At the DFT-LDA level, Ta [Fm-3m] shows a density of states within about 0.2 eV of the Fermi energy of 1.264 states/eV per atom and an average vF of 5.494 10⁵ m/s.

At the GGA-PBE level, LiGaGe [P63mc] (remark: doubtful) shows a density of states within about 0.2 eV of the Fermi energy of 0.079 states/eV per atom.

According to GGA-PBEsol, MoTaS4 [P-6m2] (on the lattice of MoReS4) has a density of states within about 0.2 eV of the Fermi energy of 0.396 states/eV per atom.

According to GGA-PBE, BaAg5 [P6/mmm] has a density of states within about 0.2 eV of the Fermi energy of 0.434 states/eV per atom.

According to r2SCAN+D3(BJ), Ba2PbSnO6 [P4/mmm] (remark: doubtful: the average over energy may be far from the value at the Fermi level itself, and can even change the other way) has a density of states within about 0.2 eV of the Fermi energy of 0.185 states/eV per atom.

According to PBE+D3(BJ), InSbTe3 [R3m] (+2% uniaxial strain along [11-20], other dimensions held) (remark: doubtful) has a density of states within about 0.2 eV of the Fermi energy of 0.149 states/eV per atom.

According to r²SCAN, PbSnTe2 [Pmma] (remark: doubtful) has a density of states within about 0.2 eV of the Fermi energy of 0.067 states/eV per atom.

According to GGA-PBEsol, MnCoSb4 [P2/m] (+2% uniaxial strain along [100]) has a density of states within about 0.2 eV of the Fermi energy of 0.510 states/eV per atom, a near-EF spin polarization of -33.61 %, a maximum spin magnetic moment on a single atom of 2.028 μB, an E_strain of 2.947 meV/atom and an applied uniaxial stress (σ > 0 for tension) of 2.405 GPa.